Computed values

At the HSE06 level, Rh₂MnIn (space group P4/mmm, no. 123) shows a magnetization M of 1.25 Bohr magnetons per atom.